First-principles data

substitutional Cu on the Si sublattice at the (211) twin boundary in C11b MoSi2, substitutional at a Si site 1.2 Å from the GB plane, one solute per 0.85 nm² by r2SCAN meta-GGA (remark: not checked against measurements) -> bulk-to-segregation-site energy difference for the solute, substitutional in bulk MoSi2 as reference (negative = exothermic segregation) -0.84 eV